Calculated properties

* SrMg2Bi2 (#2), Y on the Sr site, 1 in 5: r2SCAN+SOC (remark: doubtful: it includes the strain energy of another functional's geometry) energy of substitution 1.76 eV
* Ba2PtPd3Ga4 (C222), Zn substituting for Pd (5-fold site), 1 in 9: PET-OMat-S (machine-learned potential) energy of substitution 1.00 eV
* Pt3Al (I4/mcm), Sb substituting for Al, 1 in 8: r2SCAN+rVV10 (remark: doubtful) energy of substitution 2.03 eV
* SrCa2Pt9 (C2/m), Hf substituting for Ca, 1 in 6: optB88-vdW (remark: doubtful: it includes the strain energy of another functional's geometry) energy of substitution 0.79 eV
* Pd14ZnAs (#38), Ag on the Pd site (site 1 of 7), 1 in 28: PET-OMAD-S (machine-learned potential) energy of substitution -0.09 eV
* LaPdZn (#157), Y on the La site, 1 in 9: HSE06 energy of substitution -0.09 eV
* LaAuAs (#194), Sn on the As site, 1 in 8: vdW-DF-cx (remark: doubtful: it includes the strain energy of another functional's geometry) energy of substitution 0.53 eV
* La2GaAl7 (P4mm), Ce substituting for La (next to 12 Al and 4 Ga), 1 in 8: HSE06 (remark: doubtful: the reference from which the result counts may be unsound) energy of substitution -0.60 eV
* delafossite PtCoO2, Sn on the Co site, 1 in 7: PBEsol energy of substitution 0.88 eV
* ZrIrP (#62), S on the P site, 1 in 8: HSE06 energy of substitution 1.64 eV
* inverse perovskite Sr3GeO (#62), Cl on the O site, 1 in 8: r2SCAN+D3(BJ)-ATM energy of substitution 3.39 eV
* Sc2Pt5Ge (Pbam), Lu substituting for Sc, 1 in 8: PET-OMat-S (machine-learned potential) energy of substitution -0.09 eV